1. ZnO:Mo (P63mc, [Mo] = 2.6×10²¹ cm⁻³, 6.25% of Zn sites), neutral-dopant supercell, cell held at the pristine r2SCAN lattice, mirror-only site symmetry, spin-orbit coupling omitted: LAK on r2SCAN geometries (remark: not checked against measurements; another form is close in energy, and other methods may prefer it) mean energy of the second-lowest majority-spin Mo d level in the conduction band (above the valence band edge) 3.91 eV, bottom of the second-lowest majority-spin Mo d level in the conduction band (above the valence band edge) 3.46 eV, top of the second-lowest majority-spin Mo d level in the conduction band (above the valence band edge) 5.32 eV, filling of the second-lowest majority-spin Mo d level in the conduction band 0.0 %, share on Mo of the second-lowest majority-spin Mo d level in the conduction band 55 %